crystal & space group & case & method & remark & result \\
\hline
CsMgAgS2 & Cmme & +1.5% biaxial strain in the (010) plane & r²SCAN & - & calculated lowest direct bandgap 2.882 eV \\
PbO$_{2}$ (lead dioxide) & I4$_{1}$/amd & +3% isotropic strain within the (100) plane & LDA & - & average DOS within approximately ±0.2 eV of the Fermi level 0.539 states/eV per atom; strain energy per atom 16.44 meV atom⁻¹; average in-plane normal stress (+ tensile, − compressive) 5.354 GPa \\
Au1 In3 Sr2 & Cm & - & TM & doubtful: it includes the strain energy of another functional's geometry & formation energy per atom -0.52 eV atom⁻¹ \\
tetragonal scheelite bismuth vanadate & - & -2% isotropic strain within the (001) plane & HSE & - & calculated lowest direct bandgap 3.338 eV \\
Ag2 Cu1 Mg1 & I4/mmm & - & EAM (force field) & - & elastic modulus C$_{44}$ 39.21 GPa; Voigt-Reuss-Hill Poisson ratio ν$_{VRH}$ 0.411; v$_{L}$ (polycrystal) 4.099 km s⁻¹; S-wave velocity of the polycrystalline material 1.592 km s⁻¹; Debye temperature Θ$_{D}$ from the average sound velocity 208.8 K \\
Au3 Rb1 Si1 & R3m & - & LDA & - & mean atomic volume 22.1 A^3/atom \\
Al1 Co1 Ir1 Sc1 & I$\bar{4}$m2 & - & vdW-DF3-opt1 & - & average DOS within approximately ±0.4 eV of the Fermi level 0.325 states/eV per atom \\
Ge$_{3}$N$_{4}$ (germanium nitride) & P31c & ε_[11$\bar{2}$0] = -1.2%, uniaxial & GGA-PBEsol & - & mean atomic volume 12.4 A^3/atom \\